Calculated properties

compound; symmetry; theory; plasma frequency [eV]; vF,rms [×10⁵ m/s]; ρ·λ [×10⁻¹⁶ Ω m²]; ωp,min [eV]; ωp,max [eV]; best-axis ρλ [×10⁻¹⁶ Ω m²]
Ca1 Ni2 Si2; I4/mmm, no. 139; DFT (r2SCAN); 5.43; 5.59; 9.65; 5.42; 5.43; 9.00